Calculated properties

We ran PBE on CoBe12 (space group #139) and found that its degree of current spin polarization (negative when minority-spin dominated) is 0.0 % and its anisotropy ratio of the plasma frequency (max/min) is 1.16.
When CaPtSn (space group #62) is calculated with r2SCAN, the planar-surface α_s is 43 %, the plasmonic figure of merit −ε′/ε″ at 633 nm is 0.33, the optical reflectance for 633 nm light is 56 % and the visible light transmittance of a film 10 nm thick is 43 %.
When LaGa4 (space group #139) is calculated with r2SCAN+rVV10, the formation energy per atom is -0.57 eV per atom.
We ran HSE06 on Cs3Sn2Br9 (space group #164) and found that its calculated smallest valence-to-conduction band separation at the same k-point is 1.14 eV.